DFT results

pristine (-111) facet of m-HfO2, surface Hf atom (bonded to 6 O, and to N of the adsorbate; 0.9 Å below the adsorbate-free surface's top heavy atom; one of 3 alike) beside the adsorbed product of the step Hf(NMe2)4 → Hf(NMe2)3* + NMe2*, θ = 0.76 nm⁻²
functional: r2SCAN+rVV10
remark: the product may have lower forms
smallest bond length d(Hf–O): 2.03 Å
d_max(Hf–O): 2.36 Å
r(Hf_surf–N_ads): 2.32 Å